crystal; symmetry; system; functional; remark; ballistic conductance per area (across the (111) plane) [×10¹⁵ S/m²]
CrB-type strontium monogermanide; Cmcm, #63; relaxed using the r2SCAN functional, c the shortest axis and b the longest; r²SCAN; -; 0.214
K2SnBi; Pbcm, #57; relaxed using the r2SCAN functional, c the shortest axis and b the longest; LAK; without dispersion, so weakly bound layers or chains may lie too far apart; 0.121